Computed values

r²SCAN+rVV10 predicts that amorphous Lu2O3 (remark: a learned potential made the glass) has a harmonic heat capacity (100 K) of 0.123 J/(g K), a harmonic heat capacity (150 K) of 0.174 J/(g K), a harmonic heat capacity (200 K) of 0.211 J/(g K), a harmonic heat capacity (250 K) of 0.237 J/(g K), a harmonic heat capacity (300 K) of 0.255 J/(g K) and a harmonic heat capacity (400 K) of 0.277 J/(g K).
r²SCAN+rVV10 predicts that melt-quenched amorphous Ga22.6Sn10.8Hf3.7O62.9 (remark: a learned potential made the glass; this method failed its lab check; its conductivities tend to be low) has a Allen-Feldman thermal conductivity (100 K) of 0.441 W/(m K), a Allen-Feldman thermal conductivity (150 K) of 0.599 W/(m K), a Allen-Feldman thermal conductivity (200 K) of 0.710 W/(m K), a Allen-Feldman thermal conductivity (250 K) of 0.789 W/(m K), a Allen-Feldman thermal conductivity (400 K) of 0.914 W/(m K) and a Allen-Feldman thermal conductivity (500 K) of 0.953 W/(m K).